Calculated properties

Within SevenNet-l3i5 (machine-learned potential), ordered CsSnCl1.5Br1.5 (P4mm, #99) (uniaxial [100] strain of +0.8%) is found to have an elastic strain energy of 0.303 meV/atom and an applied uniaxial stress (σ > 0 for tension) of 0.314 GPa.
RuRhCo6 (Pmm2, #25) (strained +3.6% in shear between [010] and [001]) was studied in PET-OMat-S (machine-learned potential), where its elastic strain energy equals 4.424 meV/atom and its shear stress τ equals 3.283 GPa.
SrPbRu2O6 (I-42m) (+2.4% biaxial strain in the (100) plane) was studied in MACE-MPA-0 (machine-learned potential), where its elastic strain energy equals 9.318 meV/atom and its avg. in-plane stress (+ = tension) equals 4.845 GPa.
Mg3CdZn2O6 (Cm) (+2.4% biaxial strain in the (001) plane, other dimensions held) was studied in PBEsol+U (remark: doubtful: it includes the strain energy of another functional's geometry), where its elastic strain energy equals 23.58 meV/atom.
Within PBE, In3Ga3As5Sb (Cm, #8) (uniaxial [010] strain of +0.75%) is found to have an elastic strain energy of 0.313 meV/atom and an applied uniaxial stress (σ > 0 for tension) of 0.568 GPa.
LaRu2Cd2B (P4/mmm, #123) ((001) biaxial strain, ε = +1.5%) was studied in PET-MAD-S 1.6 (machine-learned potential), where its elastic strain energy equals 5.536 meV/atom and its avg. in-plane stress (+ = tension) equals 3.182 GPa.
YRe2SiC (Cmcm, #63) ((001) biaxial strain, ε = +1%) was studied in PET-OMat-S (machine-learned potential), where its elastic strain energy equals 3.117 meV/atom and its avg. in-plane stress (+ = tension) equals 3.109 GPa.
Pd7Se2 (P2_1/c, #14) ((010) biaxial strain, ε = -2.4%) was studied in PET-OMat-S (machine-learned potential), where its elastic strain energy equals 7.128 meV/atom and its avg. in-plane stress (+ = tension) equals -3.021 GPa.
Cu3Se2 (P-421m) (+2.25% shear strain between [001] and [110]) was studied in PET-OMat-S (machine-learned potential), where its elastic strain energy equals 0.772 meV/atom and its shear stress τ equals 0.621 GPa.
Within EAM (force field), MoPb2 (P6422) (-0.75% uniaxial strain along [1-100]) is found to have an elastic strain energy of 0.381 meV/atom and an applied uniaxial stress (σ > 0 for tension) of -0.646 GPa.
Cd3Zn5S8 (P3m1) (+3% uniaxial strain along [1-100]) was studied in Stillinger-Weber (force field), where its elastic strain energy equals 6.525 meV/atom and its applied uniaxial stress (σ > 0 for tension) equals 3.249 GPa.
Within PBEsol, ordered Mg0.25Cd0.5Zn0.25O (Amm2, #38) ((001) biaxial strain, ε = -3.6%) is found to have an elastic strain energy of 9.232 meV/atom and an avg. in-plane stress (+ = tension) of -2.901 GPa.
Within PET-OMat-S (machine-learned potential), wurtzite CdO ((11-20) biaxial strain, ε = -2%) is found to have an elastic strain energy of 3.422 meV/atom and an avg. in-plane stress (+ = tension) of -1.481 GPa.
Within CHGNet 0.3.0 (machine-learned potential), NiVAs2 (Pmn21) (+1.6% uniaxial strain along [100]) (remark: doubtful: it relaxed to a cell whose proportions differ from the given one's by over 8%) is found to have an elastic strain energy of 0.004 meV/atom and an applied uniaxial stress (σ > 0 for tension) of 0.227 GPa.
ordered Si2.5Ge0.5C2 (I-4, #82) ((001) biaxial strain, ε = -0.5%) was studied in rev-vdW-DF2, where its elastic strain energy equals 0.648 meV/atom and its avg. in-plane stress (+ = tension) equals -1.713 GPa.
Within SevenNet-0 (machine-learned potential), Cu3In2GaSe6 (P-4m2, #115) ((001) biaxial strain, ε = -1%) is found to have an elastic strain energy of 0.836 meV/atom and an avg. in-plane stress (+ = tension) of -0.547 GPa.
Within GFN1-xTB (tight binding), ordered Ge0.75Si0.25 (C2/m, #12) ((100) biaxial strain, ε = +0.8%) is found to have an elastic strain energy of 1.358 meV/atom and an avg. in-plane stress (+ = tension) of 1.134 GPa.
Ba2ZrTiO6 (P4/mmm) (-1% uniaxial strain along [110]) was studied in rigid-ion Morse (force field), where its elastic strain energy equals 0.925 meV/atom and its applied uniaxial stress (σ > 0 for tension) equals -2.188 GPa.
Within vdW-DF-cx, β-ZrMo2O8 ((010) biaxial strain, ε = +3%) is found to have an elastic strain energy of 13.44 meV/atom and an avg. in-plane stress (+ = tension) of 5.440 GPa.
SnSi6C7 (I-4m2, #119) ((001) biaxial strain, ε = -1%) was studied in PBE, where its elastic strain energy equals 2.826 meV/atom and its avg. in-plane stress (+ = tension) equals -4.015 GPa.
Ge2BiSb3Te8 (Pm, #6) (strained +2.25% in shear between [100] and [010]) was studied in r2SCAN, where its elastic strain energy equals 0.712 meV/atom and its shear stress τ equals 0.394 GPa.
RhCuAl4 (I422) (+2% uniaxial strain along [001], other dimensions held) was studied in PBEsol (remark: doubtful), where its elastic strain energy equals 3.845 meV/atom.
Within SevenNet-0 (machine-learned potential), Ga5As3Sb2 (R3m) (+1% biaxial strain in the (0001) plane) is found to have an elastic strain energy of 1.335 meV/atom and an avg. in-plane stress (+ = tension) of 0.802 GPa.
A 2D form of ordered W0.5Mo0.5Se2 (+2.4% equibiaxial in-plane strain) was studied in SevenNet-0 (machine-learned potential), where its elastic strain energy equals 14.70 meV/atom and its average in-plane stress (tensile positive) equals 2.941 N/m.
Within PET-MAD-S 1.6+D3(BJ) (machine-learned potential), ordered Hf0.75Zr0.25S1.5Se0.5 (Pm, #6) ((001) biaxial strain, ε = +3%) is found to have an elastic strain energy of 18.69 meV/atom and an avg. in-plane stress (+ = tension) of 4.153 GPa.
ordered Hf0.4Zr0.6N (R-3m, #166) (+3% biaxial strain parallel to (0001), zero out-of-plane strain) was studied in PET-MAD-S 1.6 (machine-learned potential), where its elastic strain energy equals 31.43 meV/atom and its avg. in-plane stress (+ = tension) equals 13.40 GPa.
Within CHGNet 0.3.0 (machine-learned potential), Be4CuAl (F-43m, #216) ((110) biaxial strain, ε = -4.5%) is found to have an elastic strain energy of 20.93 meV/atom and an avg. in-plane stress (+ = tension) of -7.951 GPa.
Within CHGNet 0.3.0 (machine-learned potential), BaAl2B2O7 (R32) (-3% biaxial strain in the (0001) plane) is found to have an elastic strain energy of 7.317 meV/atom and an avg. in-plane stress (+ = tension) of -2.726 GPa.
Within WC, a 2D form of MoO3 (-1% equibiaxial in-plane strain) is found to have an elastic strain energy of 1.995 meV/atom and an average in-plane stress (tensile positive) of -1.957 N/m.
FeNi4 (C2/m, #12) (ε = +1.6% along [100], all other strain components zero) was studied in CHGNet 0.3.0 (machine-learned potential), where its elastic strain energy equals 1.731 meV/atom and its applied uniaxial stress (σ > 0 for tension) equals 3.270 GPa.
Within GFN1-xTB (tight binding), ordered Si0.5Ge0.5 (Cm, #8) ((001) biaxial strain, ε = +0.8%) is found to have an elastic strain energy of 1.424 meV/atom and an avg. in-plane stress (+ = tension) of 1.217 GPa.
Within PBEsol, ordered GaP0.4As0.4Sb0.2 (Cm, #8) ((001) biaxial strain, ε = -4.5%) is found to have an elastic strain energy of 42.20 meV/atom and an avg. in-plane stress (+ = tension) of -6.836 GPa.